Computed values

RPBE on r2SCAN geometries predicts that vacancy-mediated migration of tin in TiC (No. 225) (occupying the C lattice site, associated with a missing C atom) (remark: not checked against measurements) has an impurity–vacancy binding energy (positive if attractive) of 0.09 eV.
PBEsol at r2SCAN's lattice predicts that a boron dopant on a gallium site complexed with a nitrogen self-interstitial in α-GaN (charge +1, Cs symmetry, local vibrational mode: the 3rd highest of 8) has a mode frequency (harmonic) of 788 cm^-1.
LAK on r2SCAN geometries predicts that an O atom (bonded to 2 In and 3 Zn; to 2 In and 2 Zn without the defect; 3.58 Å from the defect) at interstitial H (charge -1; as H on metal; nearest metals Zn at 1.7 Å, In at 1.8 Å, Zn at 2.8 Å, Ga at 3.1 Å and In at 3.2 Å) in amorphous In-Ga-Zn oxide (In:Ga:Zn = 3:1:1) (remark: such values missed their lab check; a learned potential made the glass; usually not the lowest form at this charge) has a ¹⁷O quadrupole coupling constant (C_Q) of 2.61 MHz.
r2SCAN + T-matrix and Boltzmann transport gives the iron interstitial in monoclinic HfO2 (q = +2, 2 unpaired e⁻, directional avg., excl. free-carrier scattering) (remark: this method missed its lab check on dopants that give free carriers; the defect's scattering is probably a little low; leaves out scattering by the defect's spin or reorientation; the host's anharmonic force constants fit less well than usual) a κ_lat(300 K) at a defect concentration of 1×10¹⁷ cm⁻³ of 13.0 W/mK, a lattice thermal conductivity at room temperature for a defect concentration of 1 × 10¹⁸ cm⁻³ of 13.0 W/mK, a κL at room temperature with 1 × 10¹⁹ defects/cm³ of 12.8 W/mK, a phonon thermal conductivity at room temperature and a defect density of 1 × 10²⁰ cm⁻³ of 11.0 W/mK and a κ_lat(300 K) at a defect concentration of 1×10²¹ cm⁻³ of 6.17 W/mK.
r²SCAN predicts that an O atom (bonded to 1 In and 2 Ga; 3.74 Å from the defect) at interstitial H (charge -1; as H on metal; nearest metals In at 1.7 Å, Ga at 1.8 Å, Ga at 2.5 Å, Zn at 3.1 Å and Ga at 3.4 Å) in amorphous oxide with a metal composition of In:Ga:Zn = 1:2:1 (remark: such values missed their lab check; a learned potential made the glass; usually not the lowest form at this charge; includes a lasting rearrangement of the glass) has a ¹⁷O quadrupole coupling constant (C_Q) of 3.91 MHz and a η (EFG) of 0.70.
HSE gives an aluminum dopant on a lanthanum site complexed with a hafnium dopant on a lanthanum site in A-La2O3 (minimum-energy configuration at every charge state) (remark: not checked against measurements) a shift of the defect formation energy on -1.5% hydrostatic volume change, q = -1, Fermi level pinned at the valence band maximum of -75 meV, a shift of the defect formation energy on +1.5% hydrostatic volume change, q = -1, Fermi level pinned at the valence band maximum of 37 meV, a formation energy at -2% (001) biaxial strain relative to the unstrained crystal, charge state -1, Fermi level at the valence band maximum of -534 meV, a formation energy at +2% (001) biaxial strain relative to the unstrained crystal, charge state -1, Fermi level at the valence band maximum of 233 meV, a ΔE_form (-1% strain, uniaxial stress ∥ [100], q = -1, EF at VBM, most stable orientation) of -108 meV and a ΔE_form (+1% strain, uniaxial stress ∥ [100], q = -1, EF at VBM, most stable orientation) of -57 meV.
r2SCAN+rVV10 predicts that TiO2(001) (anatase, initially bare) after HBr adsorption to a surface coverage of 5.5 per square nanometer (surface unit cell of 1.28 nm²) (remark: a rebuilt layer, which a real surface needn't reach; the starting surface has a lower form) has a mean Bader charge per added bromine atom bonded to 1 Ti of -0.56 e and a mean Br-Ti bond length for added bromine bonded to 1 Ti of 2.504 Å.
RPBE ΔSCF on r2SCAN+rVV10 geometries gives a surface Ti atom (bonded to 8 Si, and to O and C of the adsorbate; 0.1 Å above the adsorbate-free surface's top heavy atom) beside reacted Co(CO)3(NO) (split into C3CoO3 (on Si and Ti), N (on Si and Ti) and O (on Si and Ti)) on bare C54-TiSi2(001) (coverage 0.64 per nm²) (remark: its lab check passed, but had no case like this; the thin slab distorts; the surface is metastable, as it has a lower form; other products may be lower) a XPS chemical shift of Ti 2p3/2 from the substrate component of 0.64 eV.
ωB97M-V//ωB97X-D3(BJ) predicts that the gas-phase ligand exchange InCl3 + Si(CH3)3(N(CH3)2) → In(N(CH3)2)Cl2 + SiCl(CH3)3 (remark: not checked against measurements) has a 298 K reaction enthalpy of 31.5 kJ mol⁻¹, a reaction Gibbs free energy (T = 100 °C, p = 1 bar) of 31.1 kJ mol⁻¹, a reaction Gibbs free energy (T = 200 °C, p = 1 bar) of 31.1 kJ mol⁻¹, a reaction Gibbs free energy (T = 300 °C, p = 1 bar) of 31.1 kJ mol⁻¹ and a reaction Gibbs free energy (T = 400 °C, p = 1 bar) of 31.1 kJ mol⁻¹.
r2SCAN-D4//ωB97X-D3(BJ) gives the gas-phase abstraction pathway from IrH(PF3)4 + H to Ir(PF3)4 + H2 (remark: the same calculation in ωB97M-V missed its lab check on activation energies; strong spin-orbit coupling is left out) an enthalpy of activation at 298 K (doublet pathway, from separated reactants) of -15.6 kJ mol⁻¹.
r²SCAN gives a potassium dopant on a titanium site in Ti2N (No. 136) (remark: not checked against measurements) a solution energy of K relative to bulk K and bulk Ti of 6.81 eV.
r²SCAN gives an O atom (bonded to 3 Ga; 3.86 Å from the defect) at interstitial H (charge +1; as a hydroxyl; nearest metals Ga at 2.3 Å, Ga at 2.4 Å, Ga at 2.4 Å, Ga at 2.5 Å and Ga at 2.9 Å) in amorphous Ga2O3 (remark: not checked against measurements; a learned potential made the glass; without the cell's charged background, about 0.2 eV higher per unit of positive charge; with the core hole its sign may differ) an O 1s binding energy shift in the initial-state approximation, relative to the O mean in the pristine film of 0.60 eV and an O 1s binding energy shift in the initial-state approximation, relative to the same atom without the defect of 0.24 eV.